Simulation summary

Compound	Case	Method	Remark	Result
Ru35Mo65 with an amorphous structure	formed by rapid cooling of the melt	PBEsol	not fully relaxed; a learned potential made the glass	shortest distance from Ru to the nearest Ru 2.42 Å; shortest distance from Ru to the nearest Mo 2.35 Å; shortest distance from Mo to the nearest Mo 2.42 Å
Ru35Zr65 with an amorphous structure	formed by rapid cooling of the melt	PBEsol	not fully relaxed; a learned potential made the glass	shortest distance from Ru to the nearest Ru 2.54 Å; shortest distance from Ru to the nearest Zr 2.43 Å; shortest distance from Zr to the nearest Zr 2.79 Å